Simulation summary

sodium cadmium phosphide (NaCd4P3) (space group R-3m, #166) by HSE06 + spin-orbit coupling -> undoped Seebeck coefficient with scattering by density of states (300 K) -1104 μV/K
BaSrBi2O6 (space group P21) by r2SCAN + spin-orbit coupling (remark: The undoped crystal's own electrons and holes change the coefficient by 10 μV/K or more up to 10¹⁸ per cm³ at 600 K and up to 10¹⁹ at 900 K, and the second set's often at heavier doping and lower temperature too. Those values, of which some even have their sign reversed, hang on the gap, and on giving electrons and holes the same relaxation time. r2SCAN usually makes a gap too narrow. HSE06 gives these bands a gap of 1.01 eV) -> undoped Seebeck coefficient with scattering by density of states (300 K) -957 μV/K
hexagonal GeSb4Te7 (space group P-3m1) by HSE06 + spin-orbit coupling -> undoped Seebeck coefficient with scattering by density of states (600 K) 37 μV/K, undoped Seebeck coefficient with scattering by density of states (900 K) 20 μV/K
indium monotelluride (InTe) (space group R3m, #160) by r2SCAN + spin-orbit coupling (remark: The undoped crystal's own electrons and holes change the coefficient by 10 μV/K or more up to 10¹⁸ per cm³ at 900 K, and the second set's often at heavier doping and lower temperature too. Those values hang on the gap, and on giving electrons and holes the same relaxation time. r2SCAN usually makes a gap too narrow. HSE06 gives these bands a gap of 0.90 eV) -> undoped Seebeck coefficient with scattering by density of states (300 K) 683 μV/K
SrLaAgTe2S (space group Cmcm, #63) by HSE06 + spin-orbit coupling -> undoped Seebeck coefficient with scattering by density of states (600 K) -78 μV/K
Ti-Co-Ru-Al compound TiCoRuAl (space group F-43m, #216) by HSE06 + spin-orbit coupling -> undoped Seebeck coefficient with scattering by density of states (600 K) 604 μV/K, undoped Seebeck coefficient with scattering by density of states (900 K) 410 μV/K
Mg2Al2Se5 (space group P-3m1) by HSE06 + spin-orbit coupling -> undoped Seebeck coefficient with scattering by density of states (900 K) -1089 μV/K
Mo2Te3Se (space group P3m1, #156) by HSE06 + spin-orbit coupling -> undoped Seebeck coefficient with scattering by density of states (600 K) -442 μV/K, undoped Seebeck coefficient with scattering by density of states (900 K) -204 μV/K